- amorphous ternary oxide containing gallium and zinc in a mole ratio of 5 to 1, O atom (of a hydroxyl; neighbours Ga at 1.91 Å (which has 5 O), Ga at 1.91 Å (6 O); H at 0.971 Å; 0.97 Å from the defect) at interstitial H (charge +1; as a hydroxyl; nearest metals Ga at 2.3 Å, Ga at 2.4 Å, Ga at 2.7 Å, Ga at 2.9 Å and Ga at 3.1 Å): r2SCAN with a full core hole (remark: such values missed their lab check; a learned potential made the glass) change in oxygen K-edge X-ray absorption onset energy from that of the same atom without the defect 2.64 eV, shift in the center of gravity of the O K-edge absorption relative to the same atom without the defect 1.01 eV